DFT results

When IrLa3S2 (I4/mmm) is calculated with r2SCAN+rVV10, the n(La 5d) per atom summed over filled states is 2.0, the centre of gravity of the occupied La 5d states with respect to the Fermi energy is -3.27 eV, the n(La 4f) per atom summed over filled states is 0.2, the centre of gravity of the occupied La 4f states with respect to the Fermi energy is -2.64 eV, the n(Ir 5d) per atom summed over filled states is 8.0 and the centre of gravity of the occupied Ir 5d states with respect to the Fermi energy is -2.73 eV.